Simulation summary

formula  symmetry  case  functional  remark  result
HfSiC2  R3m  -  PET-OMat-S+D3(BJ) (machine-learned potential)  -  bulk modulus K 167 GPa
ordered Sn$_{0.5}$Si$_{0.5}$S$_{2}$  #115  -  r2SCAN+rVV10  -  minimum optical phonon frequency ω$_{min}$ at the Γ point (imaginary modes negative) 42.20 1/cm
ordered Ga$_{0.5}$Al$_{0.5}$As$_{0.5}$Sb$_{0.5}$  #156  -0.8% uniaxial deformation along [0001]  DFT-LDA  without LO-TO splitting  highest phonon wavenumber at q = 0 (without LO–TO splitting) 332 1/cm
scandium bismuth aluminum oxide Sc$_{2}$BiAlO$_{6}$  #146  strained +2.25% in shear between [11-20] and [0001]  GGA-PBE  doubtful: the result may have an error that comes from the set-up or the analysis  harmonic average of the effective mass of holes over crystal directions 3.661 m_0